Calculated properties

We ran r2SCAN+rVV10 on CaCs₂Cl₄ (I4/mmm) and found that its volume is 34.8 Å³/atom.